According to r2SCAN+DMFT at 600 K with a fixed double counting, RbFe3Te3 (P21/m) (double counting: fixed, bands: r2scan, kelvin: 600) has a resistivity change with the assumed scattering rate scaled by 0.1 of 1 %, a paramagnetic-state power factor at 600 K from dynamical mean-field theory of 0.1 μW/(cm K²) and a paramagnetic DMFT electronic thermal conductivity at 600 K of 2.8 W m-1 K-1.
According to r2SCAN+DMFT at 600 K with a fixed double counting, Mn3Te (Pmmn) (double counting: fixed, bands: r2scan, kelvin: 600) has a resistivity change with the assumed scattering rate scaled by 0.1 of 0.00 %, a paramagnetic-state power factor at 600 K from dynamical mean-field theory of 0.1 μW/(cm K²) and a paramagnetic DMFT electronic thermal conductivity at 600 K of 4.1 W m-1 K-1.